{"compound": "cubic PdIn", "space_group": "Pm3̄m", "system": "Ag replacing In, 1 of 16 replaced", "method": "r2SCAN meta-GGA", "energy of substitution [eV]": 0.3}
{"compound": "triclinic WSeS (tungsten sulfoselenide)", "space_group": "P1̄", "system": "Bi replacing Se (site 1 of 2), 1 of 8 replaced", "method": "DFT (PBEsol)", "remark": "doubtful: it includes the strain energy of another functional's geometry", "energy of substitution [eV]": 2.4}
{"compound": "Ta2AsP", "space_group": "Imm2", "system": "Ge substituting for P, 1 in 9", "method": "r2SCAN meta-GGA", "remark": "doubtful: it includes the strain energy of another functional's geometry", "energy of substitution [eV]": 1.8}
{"compound": "tetragonal HfZr₂SiO₈", "space_group": "I4̄", "system": "Al replacing Si, 1 of 4 replaced", "method": "DFT (PBEsol)", "energy of substitution [eV]": 2.1}
{"compound": "β-PdCu", "system": "Ag replacing Cu, 1 of 16 replaced", "method": "DFT (PBE)", "remark": "doubtful: it includes the strain energy of another functional's geometry", "energy of substitution [eV]": 0.5}
{"compound": "rock-salt tin arsenide", "space_group": "Fm3̄m", "system": "Si replacing As, 1 of 16 replaced", "method": "PET-MAD-S 1.6 (machine-learned potential)", "energy of substitution [eV]": 1.0}
{"compound": "HfZr₂TaS₈", "system": "Sc replacing Zr (site 1 of 2) in a sheet, 1 of 4 replaced", "method": "r2SCAN meta-GGA", "energy of substitution [eV]": -0.7}
{"compound": "Y2PCl3", "space_group": "P4/mmm", "system": "S substituting for P, 1 in 4", "method": "DFT (PBEsol)", "energy of substitution [eV]": -2.2}